According to PBE0-D3(BJ)//ωB97X-D3(BJ), the gas-phase dissociation AsFBr → AsF + Br (remark: not checked against measurements) has a bond dissociation energy at 0 K of 2.81 eV.
At the r²SCAN level, Ag diffusion by exchange with a vacancy in tetragonal tungsten disilicide (I4/mmm, No. 139) (substituting for Si, as a complex with a vacant Si site) (remark: not checked against measurements; may not be converged with the cell's size) shows a solute-vacancy binding energy (positive if they attract) of -0.37 eV.
At the PBEsol on r2SCAN+rVV10 geometries level, a slab model of the orthorhombic Pca21 ZrO<sub>2</sub> (110) surface (free-standing, 8 cation layers) (P ∥ c, 3 HF(ads) per face, 37 Å² cell) (remark: not checked against measurements; sensitive to the arrangement of H) shows a magnitude of the difference between its faces' vacuum levels of 0.01 eV.
According to r²SCAN, Hf-doped InGaZnO<sub>4</sub> (R3m, 6.25% of Zn sites, 7.7×10²⁰ cm⁻³) (crystal with Ga and Zn in separate layers, periodic array of neutral dopants, at the undoped r2SCAN lattice, site symmetry 3m) (remark: not checked against measurements) has a mean nearest-neighbor distance of Hf of 1.970 Å, a shortest nearest-neighbor distance of Hf of 1.970 Å, a longest nearest-neighbor distance of Hf of 1.971 Å, a displacement of Hf from the lattice site of 0.04 Å and a mean nearest-neighbor distance of the replaced atom in the undoped host of 1.987 Å.
According to r2SCAN+rVV10, the reaction Si-H + H2S → Si-SH + H2 of one molecule with one Si-H bond in amorphous hydrogenated silicon nitride (SiN:H) with 20 atomic percent hydrogen (simulation cell Si<sub>44</sub>N<sub>62</sub>H<sub>26</sub>) (at one 1.47 Å bond picked for a low transition state, with the attacked Si bonded to 1 H and 3 N, and the leaving H to 1 Si, at the transition state) (remark: the glass is a bond-switching model; other bonds change too) has a Bader charge of the attacked Si of 2.95 e, a Bader charge of the leaving H of -0.34 e, a Bader charge of the molecule's S of -0.51 e and a Bader charge of the transferred H of 0.14 e.
According to r2SCAN ΔSCF on r2SCAN+rVV10 geometries, a Si atom (in H7NSi3; bonded to 2 H and N, and to Ni of the surface) of reacted trisilylamine (split into H7NSi3 (on Ni and Si), H (on Si) and H (on Ni)) on bare (010) surface of NiSi (space group Pnma, b < a and b < c) (surface coverage 0.89 nm⁻²) (remark: its lab check passed, but had no case like this; the thin slab distorts; the surface is metastable, as it has a lower form; other products may be lower) has a core-level Si 2p3/2 binding energy (from the Fermi level, calibrated to one measured line) of 100.35 eV, a core-level Si 2p3/2 binding-energy shift (relative to the substrate's own line) of 0.78 eV, an initial-state part of the Si 2p3/2 shift (relative to the substrate's own line) of 0.07 eV and a final-state (screening) part of the Si 2p3/2 shift (relative to the substrate's own line) of 0.71 eV.
According to transition-state theory on ωB97M-V//r2SCAN+rVV10, Mo(CO)6 adsorbed on a full inhibitor layer of hexafluoroacetylacetone (enol) (bound by Hhfac + NH2* → C5HO2F6* + NH3; 1.7 per nm²) on amorphous Si3N4 with 4.3 NH2 and 4.3 NH per nm² (1.16 nm² cell) (remark: not checked against measurements; one patch of a glass that a learned potential made; the slab has a lower form; with estimated vibrations) has a Arrhenius activation energy of molecular desorption (250 °C) of 0.38 eV, a log10 of the rate constant of molecular desorption in s⁻¹ (150 °C) of 11.8 and a log10 of the rate constant of molecular desorption in s⁻¹ (250 °C) of 12.7.
According to CCSD(T)//ωB97X-D3(BJ), the gas-phase dissociative ionization e⁻ + CCl3I → CCl2I⁺ + Cl + 2 e⁻ has a thermochemical threshold energy at 0 K of 10.67 eV.